Computed values

According to MACE-MPA-0 (machine-learned potential), Al1 Co1 Pt1 Ti1 (No. 47) has a volume of 13.9 Å³/atom.